r²SCAN+rVV10 gives triclinic Tl3HgTeO5 (space group P-1, No. 2) an energy of formation of -0.88 eV/atom.

r²SCAN predicts that orthorhombic Ce3B10C4 (space group Amm2, No. 38) has a volume of 10.8 Å³/atom.

r²SCAN gives hexagonal scandium tantalum nitride (ScTa4N5) (space group P6_3/mmc, No. 194) an energy of formation of -1.54 eV/atom.

PBEsol+U+V (U and V by linear response) gives NaAgFe2O4 (space group P-3m1) (element: Fe) a largest moment of an atom by PBEsol+U+V of 3.95 μB.

r²SCAN predicts that tetragonal intermetallic ZrTiGa2 (space group P4/mmm, No. 123) has an energy of formation of -0.52 eV/atom.

GGA-PBE gives beta-MgPd3 a net moment of 0.00 μB/atom.

r²SCAN predicts that tetragonal cesium manganese chromium oxide (Cs2MnCrO4) (space group I-4, No. 82) has a density of 4.86 g/cm³, an energy above competing phases of 30 meV/atom and a cohesive energy of 4.41 eV/atom.

GGA-PBE gives orthorhombic ZnSiN2 (space group Pna2_1, No. 33) a volume of 10.6 Å³/atom.

GGA-PBE gives hexagonal titanium iron beryllium silicide (Ti3FeBe3Si2) (space group P-62m, No. 189) a net moment of 0.00 μB/atom.

GGA-PBE predicts that double perovskite Ba2NdMoO6 (space group I4/m, No. 87) (remark: 4f moments left out) has a net moment of 0.03 μB/atom.

r²SCAN gives ZrFe2P2 (space group I4/mmm) a volume of 12.6 Å³/atom.

r²SCAN+U+rVV10 predicts that cubic perovskite TlMnCl3 has an energy of formation of -1.47 eV/atom.